crystal & symmetry & method & theoretical smallest direct band-gap energy E$_g$,dir [eV] \\
\hline
rhombohedral Al$_{13}$O$_{22}$Rb$_5$ & R3, #146 & DFT-HSE06 & 4.71 \\